Computed values

* α-cristobalite SiO₂(101) surface with 4.9 single silanol groups per nm², band of the skeletal bend at Si bonded to C and three O (mixed with the skeletal bend at C bonded to two C and Si; skeletal bend at CH bonded to two C; one mode per cell) at the reacting site after the step O-H* + SiPh(OMe)3 → O-SiPh(OMe)2* + MeOH, 1.6 nm² cell: r2SCAN+rVV10 (remark: such values missed their lab check in r2SCAN+rVV10; the product may have lower forms) harmonic wavenumber 493 cm-1, harmonic wavenumber with D in place of H 449 cm-1
* CH₃CH₂C(O)CHCHCCH(ads) on Mo(110): r2SCAN+rVV10//rev-vdW-DF2 (remark: the same calculation in rev-vdW-DF2 missed its lab check) adsorption energy (negative if bound) -6.78 eV, formation energy (against CH4(g), H2O(g) and H2(g)) 4.47 eV
* amorphous InGaZnO4 of low density (5.24 g/cm³), In atom (bonded to 5 O; 3.80 Å from the defect) at an O vacancy (charge +2; the missing O was bonded to 2 In and 2 Zn; nearest metals In at 2.4 Å, Zn at 2.4 Å, Zn at 2.5 Å, In at 2.7 Å and Ga at 3.4 Å): DFT (r2SCAN) (remark: not checked against measurements; a learned potential made the glass; without the cell's charged background, about 0.2 eV higher per unit of positive charge; with the core hole its sign may differ) initial-state In 1s binding-energy shift (relative to its element's mean in the defect-free film) 0.23 eV, initial-state In 1s binding-energy shift (relative to the same atom without the defect) 0.32 eV
* HfO₂(-111) (monoclinic, hydroxylated, 2.3 terminal OH nm⁻² + 2.3 bridging OH nm⁻²), adsorbed product of the step O-H* + HfCp2Me2 → O-Hf(C5H5)2Me* + CH4, coverage 0.76 per nm²: r2SCAN on r2SCAN+rVV10 geometries (remark: the product may have lower forms) shift of the vacuum level by the adsorbate (relative to the adsorbate-free surface) -0.53 eV